Q: What does GGA-PBEsol give for a bromine substitutional on sulfur (Br_S) in ordered CdSe₀.₇₅S₀.₂₅ (space group P-43m) (1 in 4)?
A: The calculated widest gap near the Fermi level is 0.457 eV and the calculated gap between filled and empty levels is 0.000 eV.

Task: estimate the GGA-PBE result for a bismuth substitutional on germanium (Bi_Ge) (site 4 of 5) in ordered Si₀.₅Ge₀.₅ (space group Cm) (10% Bi).
Answer: calculated widest gap near the Fermi level 0.292 eV and calculated gap between filled and empty levels 0.000 eV
As measured, Si0.5Ge0.5 (alloy, amorphous) has an optical gap of 1.45 eV (film, hydrogenated a-Si,Ge:H, about 50 at.% Ge, glow discharge, Tauc plot).